Formula & Symmetry & System & Theory & Formation energy with respect to competing phases (LDA) [meV/atom] \\
\hline
Sc3SiB5 & R32 & compare: mixture & LDA against the same mixture relaxed again & 28 \\
Ni3InGe2 & P6/mmm & compare: mixture & LDA against the same mixture relaxed again & -5 \\
SnIn$_3$O$_6$ & R$\bar{3}$, #148 & compare: mixture & LDA against the same mixture relaxed again & 81 \\
Heusler InCu$_2$Dy & - & compare: mixture & LDA against the same mixture & 26 \\
GaFe$_7$Ba$_8$Si$_4$O$_{28}$ & P2, #3 & compare: mixture & LDA against the same mixture relaxed again & 49 \\
Pd8Ge & Cmmm & compare: mixture & LDA against the same mixture relaxed again & 40 \\
Ga$_3$O$_4$ & C2/m, #12 & compare: mixture & LDA against the same mixture & 24 \\
NiLi$_2$Si & F$\bar{4}$3m, #216 & compare: mixture & LDA against the same mixture relaxed again & 29 \\